First-principles data

ωB97M-V//ωB97X-D3(BJ) run on gas-phase reaction Ru(cyclo[CHCHCHCHN])(EtCp) + Si(OH)(OSiH3)3 → Ru(EtCp)(OH) + Si(OSiH3)3(cyclo[NCHCHCHCH]), second reactant: a molecular model of a lone silanol; surface modeled: silica finished: ratio of the Eckart tunneling-corrected to the uncorrected rate constant for the highest TS at 100 °C = 1, ratio of the Eckart tunneling-corrected to the uncorrected rate constant for the highest TS at 200 °C = 1, ratio of the Eckart tunneling-corrected to the uncorrected rate constant for the highest TS at 300 °C = 1, ratio of the Eckart tunneling-corrected to the uncorrected rate constant for the highest TS at 400 °C = 1
r2SCAN+rVV10 on rev-vdW-DF2 geometries run on hydroxylated α-cristobalite SiO2(101) with 4.9 OH/nm² as single silanols, ordered monolayer of the silanetriol C4H12O3Si (O-H* + R-Si(OH)3 → O-Si(OH)2R* + H2O, R = butyl) (remark: not checked against measurements; the silanes aren't cross-linked; a small difference, which magnifies errors) finished: ΔE_rxn per additional molecule for a coverage change from 2.45 to 4.90 nm⁻² (exothermic if negative) = -0.9 eV
DFT (r2SCAN) run on Sn-doped monoclinic HfO2 (P21/c) with 18.8% of cation sites substituted, stress-free, one quasi-random Hf26Sn6O64 cell (remark: not checked against measurements) finished: calculated Eg (counting any defect levels) = 3.95 eV
binary-encounter-Bethe (BEB) theory on Hartree-Fock orbitals with an ωB97M-V threshold run on gaseous AlH2(NH3), name: amminedihydridoaluminium (remark: not checked against measurements) finished: maximum total electron-impact ionization cross section = 7.96 Å², electron ionization (EI) cross-section peak energy = 54 eV
RPBE at r2SCAN's lattice run on monoclinic ZrO2 in P21/c, Cl on O's site next to N on O's site, charge +3, at a 3-fold site of O, C1 symmetry finished: N-O bond distance at the defect site = 1.389 Å
transition-state theory on rev-vdW-DF2//r2SCAN+rVV10 run on adsorbate-free Ge(001)-(2×1), reaction AsH3(g) → AsH2* + H* (dissociative adsorption; AsH2 goes to the Si atom and H to the Ge atom) at the two atoms of one dimer (bare Ge and bare Si), 2.56 nm² cell (remark: r2SCAN+rVV10 missed its lab check on barriers) finished: log rate (base 10, s⁻¹ per free site) with the gas at 1 Torr as the initial state, at 300 °C = 2.6, log rate (base 10, s⁻¹ per free site) with the gas at 1 Torr as the initial state, at 400 °C = 2.6, log rate (base 10, s⁻¹ per free site) with the gas at 1 Torr as the initial state, at 500 °C = 2.6, log10 k_ads→TS (k in s⁻¹) at 300 °C = 7.5, log10 k_ads→TS (k in s⁻¹) at 400 °C = 8.2, log10 k_ads→TS (k in s⁻¹) at 500 °C = 8.8
PBEsol ΔSCF on r2SCAN+rVV10 geometries run on pristine AlN (10-10) facet, O atom (bonded to C, and to Al of the surface) of intact adsorbed acetylacetone (enol), coverage 1.08 per nm² (remark: not checked against measurements; at best metastable, as a reacted form is lower) finished: O 1s XPS chemical shift from O bound to C in gas-phase acetylacetone (Hacac) = -0.91 eV
scalar-relativistic r2SCAN run on isolated Ge⁰–Sr⁰ atom pair, lowest electronic state found, relative to the separate atoms (remark: not checked against measurements) finished: interatomic potential energy U(r) at r = 0.3 Å = 7844.1 eV, interatomic potential energy U(r) at r = 0.35 Å = 5278.4 eV, interatomic potential energy U(r) at r = 0.4 Å = 3681.5 eV, interatomic potential energy U(r) at r = 0.45 Å = 2622.6 eV, interatomic potential energy U(r) at r = 0.5 Å = 1928.9 eV, interatomic potential energy U(r) at r = 0.6 Å = 1080.4 eV